Calculations on WSeS in Imm2 with PET-OMAD-S+D3(BJ) (machine-learned potential) yield an E_form of -0.80 eV atom⁻¹.
With SevenNet-0+D3(BJ) (machine-learned potential), we obtain for Ba₂Zn₂PAsO in Cm an E_form of -1.20 eV atom⁻¹.
Calculations on KBiSTe in R3m (R3m order with 50% unlike pairs) with r2SCAN yield an E_form of -0.80 eV atom⁻¹.
Calculations on NiVO₄ in C2/m with r2SCAN yield an E_form of -1.86 eV atom⁻¹.
With HSE06, we obtain for SrCu3Al2 in P6/mmm an E_form of -0.21 eV atom⁻¹.
Calculations on TlInAl2Po4 in P4/mcc with PET-MAD-S 1.6 (machine-learned potential) yield an E_form of -0.31 eV atom⁻¹.
With HSE06+D3(BJ), we obtain for HfZrS₃Se in Cm (remark: doubtful: it includes the strain energy of another functional's geometry) an E_form of -1.77 eV atom⁻¹.
With PBEsol, we obtain for CaMgTeSO₈ in P3m1 an E_form of -1.82 eV atom⁻¹.
Calculations on SrCu3InTe4 in Ama2 with PBEsol yield an E_form of -0.44 eV atom⁻¹.
Calculations on Zr₃HfCN₃ in P4/mmm with PET-OMat-S (machine-learned potential) yield an E_form of -1.63 eV atom⁻¹.
Calculations on AlGaB4 in C2/m with HSE06 (remark: doubtful: it includes the strain energy of another functional's geometry) yield an E_form of 0.19 eV atom⁻¹.
Calculations on Fe2Ni in Immm with AM05 (remark: doubtful: it includes the strain energy of another functional's geometry) yield an E_form of 0.05 eV atom⁻¹.
With r2SCAN, we obtain for TaAu₂ in P6/mmm an E_form of -0.05 eV atom⁻¹.
With HSE06, we obtain for MnFeRhGe in F4̄3m (remark: doubtful: the run may have ended in a false, metastable or unconverged electronic or spin state) an E_form of -0.21 eV atom⁻¹.
Calculations on Ti₂RuCoSb₂ in R3m with r2SCAN yield an E_form of -0.59 eV atom⁻¹.
With PBEsol, we obtain for Ti₂Rh₂Co₂ZnAl in P4̄m2 an E_form of -0.68 eV atom⁻¹.
Calculations on InGa3As2Bi2 in Pmm2 with HSE06 (remark: doubtful: it includes the strain energy of another functional's geometry) yield an E_form of -0.17 eV atom⁻¹.
Calculations on Ir₃NiSi₂ in Fmmm with HSE06 (remark: doubtful: it includes the strain energy of another functional's geometry) yield an E_form of -0.60 eV atom⁻¹.
Calculations on KS in P6₃/mmc (initially wurtzite) with LDA (remark: doubtful: it includes the strain energy of another functional's geometry) yield an E_form of -0.25 eV atom⁻¹. Measurements on K2S2 (P-62m) find a formation enthalpy of -432.2 kJ/mol (298 K).
Calculations on PbSb₂S₄ in R3̄m with rev-vdW-DF2 yield an E_form of -0.43 eV atom⁻¹.
Calculations on Cr3Se4 in P-1 with TM (remark: doubtful: it includes the strain energy of another functional's geometry) yield an E_form of -0.56 eV atom⁻¹.
With r2SCAN, we obtain for MoAl₅ in P6₃22 an E_form of -0.27 eV atom⁻¹.
Calculations on RaIrNiSe₆ in P6̄m2 with rMS-RPBEl (remark: doubtful: the cell's symmetry or starting geometry may have kept it from a lower structure) yield an E_form of -0.37 eV atom⁻¹.
Calculations on Sc₄PtNi₂Ga in R3̄m with r²SCAN+rVV10 yield an E_form of -0.75 eV atom⁻¹.
Calculations on CdTiVO₄ in Cm with r2SCAN yield an E_form of -2.39 eV atom⁻¹.
With N12, we obtain for HfMnSb in P4/nmm an E_form of -0.45 eV atom⁻¹.
Calculations on CoAuInSb in P1̄ with mBEEF (remark: doubtful: it includes the strain energy of another functional's geometry) yield an E_form of -0.10 eV atom⁻¹.
Calculations on Ti₃NiTe₆ in R3̄ with PBEsol yield an E_form of -0.65 eV atom⁻¹.
Calculations on V₄C₃O in R3̄m with PBEsol yield an E_form of -0.89 eV atom⁻¹.
With PET-MAD-S 1.6 (machine-learned potential), we obtain for Ge₄SSeTe₂ in R3m (ordered R3m structure with 30% unlike-atom pairs) an E_form of -0.08 eV atom⁻¹.
With HSE06, we obtain for ScNbZr₂Ti₄As₄ in Amm2 (remark: doubtful: it includes the strain energy of another functional's geometry) an E_form of -1.06 eV atom⁻¹.
Calculations on Cu3In2 in Fddd with r2SCAN yield an E_form of 0.17 eV atom⁻¹.